Formula  System  Method  Bond length H-Y (at the defect) [Å]  Net spin moment [μB]
alpha-tin monoxide  defect pair of an Y dopant on a Sn site and a H interstitial defect, charge state 0, C_4v symmetry  DFT (r2SCAN)  2.061  0